Relaxed structures from a DFT study of these cases:
- RuO4 adsorbed on amorphous InGaZnO4 with 6.9 OH per nm²
- the reaction O-H* + RuO4 → O-RuO3(OH)* on amorphous InGaZnO4 with 6.9 OH per nm²

They can include metastable forms and reference structures, such as a clean host or a free molecule. Learned potentials proposed many of the starting structures, and made any amorphous part.

A slab (Ga12H14In12O55Zn12), relaxed in r2SCAN+rVV10 with the first 49 atoms held:
105
Lattice="10.829 0 0 0.3179 10.7511 0 0 0 30" pbc="T T F"
H 6.159 1.301 6.038
H 9.985 6.903 6
O 6.706 1.677 6.732
H 1.831 8.44 6.737
O 10.09 6.826 6.95
O 8.868 9.608 7.05
H 6.772 5.285 7.134
O 2.513 8.651 7.381
H 3.297 10.146 7.561
Zn 3.717 7.121 7.902
Zn 6.086 3.032 8.03
O 6.423 4.947 7.963
O 2.601 5.678 8.016
In 7.698 0.346 8.124
Zn 0.766 6.134 8.088
Ga 9.493 8.29 8.071
O 3.888 10.652 8.162
O 5.386 7.717 8.442
O 4.489 2.702 9.114
O 0.259 7.92 9.051
O 1.716 3.176 9.243
Zn 1.709 9.127 9.236
Ga 4.83 9.322 9.173
O 7.258 2.042 9.269
In 2.622 1.39 9.402
H 9.552 5.044 9.396
O 10.501 5.272 9.447
O 6.345 10.305 9.376
O 8.415 7.617 9.45
In 3.377 4.463 9.578
In 6.727 6.307 9.645
O 9.246 10.389 9.787
O 0.994 0.127 9.881
O 3.435 8.629 10.243
In 5.629 1.426 10.6
O 8.09 4.944 10.619
O 4.987 5.459 10.582
Ga 10.218 0.599 10.681
O 9.913 2.411 10.734
Zn 8.079 2.971 10.749
In 10.23 7.105 10.838
In 7.68 9.351 10.783
In 0.573 3.853 10.89
O 3.678 0.929 11.12
O 2.184 5.177 11.183
Zn 4.381 7.154 11.381
O 6.287 7.765 11.385
O 6.467 2.804 11.964
Zn 2.419 8.977 11.968
O 0.566 8.505 11.879
O 6.587 0.078 11.971
O 1.539 2.36 12.115
O 10.401 5.538 12.213
Zn 5.675 4.577 12.29
Ga 8.679 4.977 12.436
O 8.769 8.32 12.439
O 9.961 0.344 12.521
Ga 2.893 1.192 12.862
O 3.295 7.317 12.901
Ga 7.12 7.544 13.083
Ga 10.279 9.337 13.079
O 8.907 3.297 13.193
O 7.185 5.717 13.214
In 2.301 5.431 13.278
O 3.047 10.108 13.325
In 10.752 2.179 13.442
In 6.53 1.256 13.6
O 4.26 4.612 13.658
O 4.443 1.652 13.883
Zn 4.097 8.61 14.149
O 6 8.487 14.178
O 1.631 1.338 14.45
O 0.959 4.064 14.528
Ga 4.731 3.246 14.759
O 1.327 6.586 14.837
O 10.81 9.62 14.822
O 6.597 2.937 15.011
Ga 8.397 3.349 14.998
O 7.418 0.035 15.071
Zn 1.895 10.296 15.183
H 1.861 7.277 15.286
O 9.733 2.105 15.438
O 9.112 4.926 15.547
O 8.37 7.925 15.458
Ga 7.014 9.174 15.564
Zn 9.226 0.301 15.723
Ga 0.198 5.352 15.75
O 2.91 8.685 15.731
In 1.5 2.563 16.089
Zn 10.275 8.411 16.227
O 3.62 3.181 16.271
Ga 8.461 6.382 16.493
H 3.394 8.764 16.561
H 3.706 3.936 16.863
O 10.285 6.673 16.945
O 1.42 0.677 17.009
O 5.998 9.046 17.066
O 0.965 4.282 17.185
O 9.982 10.043 17.344
H 0.64 0.422 17.522
O 7.047 6.071 17.536
H 5.959 9.856 17.582
H 6.554 6.894 17.657
H 0.492 4.329 18.021
H 9.347 9.979 18.061

A slab (Ga12H14In12O59RuZn12), relaxed in r2SCAN+rVV10 with the first 49 atoms held:
110
Lattice="10.829 0 0 0.3179 10.7511 0 0 0 30" pbc="T T F"
H 6.159 1.301 6.038
H 9.985 6.903 6
O 6.706 1.677 6.732
H 1.832 8.44 6.737
O 10.09 6.826 6.95
O 8.868 9.608 7.05
H 6.772 5.285 7.134
O 2.513 8.651 7.381
H 3.297 10.146 7.561
Zn 3.717 7.121 7.902
Zn 6.086 3.032 8.03
O 6.423 4.947 7.963
O 2.601 5.678 8.016
In 7.698 0.346 8.124
Zn 0.766 6.134 8.088
Ga 9.493 8.29 8.071
O 3.888 10.652 8.162
O 5.386 7.717 8.442
O 4.489 2.702 9.114
O 0.259 7.92 9.051
O 1.716 3.176 9.243
Zn 1.709 9.127 9.236
Ga 4.83 9.322 9.173
O 7.258 2.042 9.269
In 2.622 1.39 9.402
H 9.552 5.044 9.396
O 10.501 5.272 9.447
O 8.415 7.617 9.45
O 6.345 10.305 9.376
In 3.377 4.463 9.578
In 6.727 6.307 9.645
O 9.246 10.39 9.787
O 0.994 0.127 9.881
O 3.435 8.628 10.243
In 5.629 1.426 10.6
O 8.09 4.944 10.619
O 4.987 5.459 10.582
Ga 10.218 0.599 10.681
O 9.913 2.411 10.734
Zn 8.079 2.971 10.749
In 10.23 7.105 10.838
In 7.68 9.351 10.783
In 0.573 3.853 10.89
O 3.678 0.929 11.12
O 2.184 5.177 11.183
Zn 4.381 7.154 11.381
O 6.286 7.765 11.385
O 6.467 2.804 11.964
Zn 2.419 8.978 11.968
O 6.64 0.12 11.944
O 0.588 8.452 11.968
O 1.558 2.37 12.185
O 10.398 5.524 12.209
Zn 5.698 4.594 12.274
O 8.799 8.312 12.328
Ga 8.675 4.965 12.439
O 10.034 0.348 12.528
Ga 2.928 1.242 12.887
O 3.283 7.33 12.89
Ga 10.212 9.342 13.07
O 8.921 3.281 13.2
O 7.16 5.704 13.175
Ga 7.188 7.556 13.169
In 2.327 5.399 13.264
O 3.008 10.112 13.387
In 10.776 2.187 13.517
In 6.58 1.302 13.571
O 4.273 4.616 13.639
O 4.469 1.675 13.886
Zn 4.151 8.61 14.025
O 5.992 8.753 14.006
H 0.902 7.427 14.288
O 1.022 4.106 14.541
O 1.653 1.376 14.608
O 1.328 6.675 14.719
Ga 4.781 3.279 14.764
O 10.746 9.542 14.81
O 8.149 7.793 14.935
Zn 1.775 10.257 14.929
O 7.503 0.09 14.985
O 6.626 2.967 15.011
Ga 8.427 3.371 15.017
Ga 7.083 9.236 15.421
O 9.739 2.111 15.465
O 9.158 4.978 15.459
Ga 0.188 5.469 15.664
Zn 9.262 0.286 15.775
O 3.778 8.12 15.936
In 1.579 2.738 16.172
Ga 8.478 6.536 16.238
O 3.711 3.254 16.292
O 10.239 6.876 16.737
Zn 10.907 8.623 16.704
O 1.825 9.596 16.769
H 3.903 3.94 16.942
O 1.054 4.582 17.117
O 6.568 9.083 17.155
H 1.766 10.465 17.273
O 7.149 6.111 17.35
O 9.731 10.031 17.423
H 6.274 9.915 17.54
O 1.32 1.332 17.644
Ru 3.439 8.062 17.63
H 6.678 6.897 17.651
H 8.882 9.728 17.767
H 0.699 4.759 17.992
O 1.93 7.403 18.025
H 0.497 1.444 18.131
O 4.508 6.884 18.191
O 3.807 9.459 18.489
